Calculated properties

orthorhombic ordered HfW0.5Mo0.5O4 [#65] | DFT-LDA | magnetic moment 0.16 μB/atom
trigonal GeSnC [#156] | DFT-LDA | density of states within about 0.2 eV of the Fermi level 0.337 states/eV per atom
trigonal ordered Ge1.5Si1.5N4 [#143] | optB88-vdW (remark: doubtful: it includes the strain energy of another functional's geometry) | formation energy -0.69 eV/atom
hexagonal-diamond Ge [#194], +2.4% biaxial strain in the (10-10) plane | optB86b-vdW | calculated band gap 0.00 eV